Calculated properties

Formula; Symmetry; Case; Method; Remark; Defect formation energy [eV]
trigonal LaAgCdP2; P3m1, no. 156; neutral missing Cd atom (VCd), 45-atom cell, chemical potentials of the pure elements; SCAN+rVV10; doubtful: it includes the strain energy of another functional's geometry; 2.24
monoclinic Cs2Al2P2S; C2/m, no. 12; neutral antisite P on the S sublattice (PS), 35-atom cell, chemical potentials of the pure elements; SevenNet-0 (machine-learned potential); -; 2.20
rhombohedral Cd5HgSSe5; R3, no. 146; neutral H interstitial defect (H_i), 24-atom cell, chemical potentials of the pure elements; HSE06; doubtful: it includes the strain energy of another functional's geometry; 1.75
monoclinic Cd6SSeTe4; Cm, no. 8; neutral missing Cd atom (VCd) (site 2 of 6), 24-atom cell, chemical potentials of the pure elements; PET-MAD-S 1.6+D3(BJ) (machine-learned potential); -; 2.71
Ba3AlSn2O9; P-3m1; neutral Ba vacancy (site 1 of 2), 30-atom cell, from the pure elements; r2SCAN; -; 10.33
MnFe3B4; Pmm2; neutral O interstitial, 32-atom cell, from the pure elements; HSE06; doubtful: it includes the strain energy of another functional's geometry; 4.30
tetragonal BeGaAlSe4; I-4, no. 82; neutral missing Be atom (VBe), 56-atom cell, chemical potentials of the pure elements; HSE06; -; 3.26
Ti6Ru7Al16; Fm-3m; neutral Al-on-Ti antisite, 29-atom cell, from the pure elements; PBEsol; -; -0.83